vdW-DF-cx predicts that a 2D sheet of monoclinic BiSb₅Te₉ in Cm (1-layer) has an ionization potential (IP) of 5.07 eV.
GGA-PBEsol predicts that Sn-site Sb in trigonal SnZrTe₄ in P-3m1 (1 out of 4) has a D(E) averaged from about 0.4 eV below to about 0.4 eV above EF of 0.471 states/eV per atom.
GGA-PBE predicts that monoclinic MoWP₃As in Cm has a D(E) averaged from about 0.4 eV below to about 0.4 eV above EF of 0.363 states/eV per atom.
r²SCAN gives the (10-10) surface of TaMoN2 in P-3m1 (7.4 Å film) (remark: doubtful: it includes the strain energy of another functional's geometry) a γ_surf of 2.23 J/m².
GGA-PBE gives the (110) tetragonal CoMnTi₂ surface in P4/mmm (6.3 Å thin film) a D(E) averaged from about 0.2 eV below to about 0.2 eV above EF of 1.067 states/eV per atom, a spin polarization near EF of -33.53 % and a largest local spin magnetic moment μ_spin of 2.101 μB.
GGA-PBEsol predicts that the (11-20) hexagonal TiMoC₂ surface in P-6m2 (3.6 Å thin film) has a D(E) averaged from about 0.2 eV below to about 0.2 eV above EF of 0.649 states/eV per atom.
GGA-PBEsol gives cubic HgCsBr₃ in Pm-3m a frequency of the highest optical mode at Γ in the computed cell of 166.8 cm⁻¹.
GGA-PBEsol predicts that the (111) L12 Pd₃Ti surface (4.5 Å thin film) has a D(E) averaged from about 0.2 eV below to about 0.2 eV above EF of 0.917 states/eV per atom.
GGA-PBEsol predicts that K-site Hg in cubic AlKRb₂F₆ in Fm-3m (1 out of 4) has a net spin magnetic moment per cell of 0.999 μB and a largest local spin magnetic moment μ_spin of 0.467 μB.
GGA-PBEsol gives the (110) surface of MnCoPdNi in Pmm2 (4.2 Å film) a γ_surf of 1.96 J/m².
HSE06@PBE gives a sheet of BiSbTe3 in P21/m (1 layer) an EA of 4.01 eV.
HSE06@PBE predicts that the (110) tetragonal CdMgTe₂ surface in I-42d (9.1 Å thin film) has an EA of 3.30 eV.